Calculated properties

## LiTaTeO$_{6}$ in #163
r2SCAN results
computed smallest direct band-gap energy E$_{g}$,dir: 3.06 eV

## ZrW$_{7}$ in #123, (201) facet
r²SCAN+rVV10 results
work function Φ: 4.1 eV

## Mn$_{3}$Fe$_{4}$(PO$_{4}$)$_{6}$ in #2
r²SCAN+U results
ΔH$_{f}$: -2.3 eV atom⁻¹

## Ba$_{3}$ScTe$_{5}$ in #193, (10-11) facet
r²SCAN+rVV10 results
surface energy: 0.6 J/m²

## NdCu4Be in P-6m2, (11-21) surface
r2SCAN results
surface energy: 1.4 J/m²

## Fe$_{7}$Al in #229
r²SCAN+DMFT at 600 K with a fixed double counting results
daylight transmittance of a 10 nm film of the metal from dynamical mean-field theory: 19 %
E$_{g}$ from paramagnetic DMFT optics: 0.0 eV
DMFT optical spectral weight below 0.5 eV relative to band theory: 61 %
DMFT absorption coefficient at 5000 nm: 32.5 per μm
DMFT reflectance at 5000 nm: 86 %
share of incident solar energy absorbed by a flat surface in DMFT: 33.2 %

## AgHg$_{2}$AlTe$_{4}$ in #121
r2SCAN results
shear modulus G: 15 GPa
Young's modulus (Y): 41 GPa

## Mg$_{3}$SeS$_{2}$ in #9
r2SCAN results
ΔH$_{f}$: -1.6 eV atom⁻¹

## Hf$_{3}$SnC in #63
PBEsol results
shear modulus G: 84 GPa
Young's modulus (Y): 211 GPa

## Mg$_{2}$InSbN$_{4}$ in #31
HSE06 results
a-axis lattice thermal conductivity at 300 K (BTE, HSE06): 62.55 W/m-K
HSE06 phonon thermal conductivity in the b direction at 300 K from Boltzmann transport theory: 39.10 W/m-K
lattice thermal conductivity along the c axis at 300 K (BTE, HSE06): 49.84 W/m-K
phonon MFP at 50% of cumulative κ$_{L}$ at 300 K from the HSE06 Boltzmann transport equation: 302.2 nm
mean phonon thermal conductivity κ$_{ph}$ at 300 K for isotopically pure material (Boltzmann transport, HSE06): 51.83 W/m-K
four-phonon contribution to the total scattering rate of heat-carrying phonons at 300 K (HSE06): 3.18 %

## Si$_{2}$Se in #63
HSE06 results
computed band gap: 0.6 eV

## CaY$_{4}$Hg$_{2}$Te$_{2}$ in #64
Meep, on r²SCAN+rVV10 results
wire-grid extinction ratio (ER) at λ = 193 nm: 19.2 dB
optical transmission through the wire-grid polarizer (WGP) at 193 nm: 28 %

## FeCo2 in P4/mmm
r2SCAN results
net magnetization: 2.2 μB per atom

## Hf$_{2}$ZrC$_{2}$ in #166
the Boltzmann equation for a metal (on r²SCAN's electron-phonon coupling, with PBEsol's spin-orbit correction) results
electron MFP at 300 K (r²SCAN, incl. SOC correction if any): 7.3 nm
intrinsic (phonon-limited) resistivity ρ$_{e}$-ph at T = 300 K (r²SCAN plus SOC correction, if any): 27.62 uOhm cm
300 K resistivity of 8-nm-wide square nanowires from r2SCAN, corrected for spin-orbit interaction where applicable: 41.7 uOhm cm
τ$_{Drude}$(300 K): 14.1 fs
maximum-to-minimum directional resistivity ratio from r2SCAN with any spin-orbit coupling correction: 1.47
phonon-limited resistivity at 300 K along the most conductive direction (r2SCAN, with any spin-orbit correction): 24.69 uOhm cm

## Ba4ZnO in Cmcm, (310) surface
r2SCAN results
work function Φ: 2.3 eV

## RbMn$_{6}$O$_{12}$ in #2
HSE06 results
computed band gap with SOC: 1.47 eV

## Cu3Ti4O12 in Immm
r²SCAN+U results
ΔH$_{f}$: -2.3 eV atom⁻¹

## MgSnAsP in #9
r²SCANh results
electronic dielectric constant: 8.34
lowest zone-centre optical mode frequency: 78 cm^-1
top of the phonon spectrum at Γ with the LO–TO correction applied: 377 cm^-1

## Li$_{2}$SrGeTe$_{4}$ in #121
r²SCAN, of the electrons alone, at long wavelengths results
double refraction: 0.066
n: 2.598

## Y2Ge in Cmcm
r²SCAN+rVV10 results
mean atomic volume: 26 Å^3/atom

## SrLaCuGaO5 in Cc
r²SCAN+rVV10 results
net magnetization: 0.0 μB per atom

## ullmannite-type IrSbSe
DD-r²SCANH with spin-orbit coupling results
computed band gap: 1.7 eV

## Ca$_{2}$Rh$_{3}$Ge in #166, (01-12) facet
r2SCAN results
work function Φ: 3.5 eV

## WO3 in P4/nmm
r²SCANh results
computed band gap: 1.6 eV
observed: WO3 (γ, monoclinic I): band gap = 2.6 eV (298 K)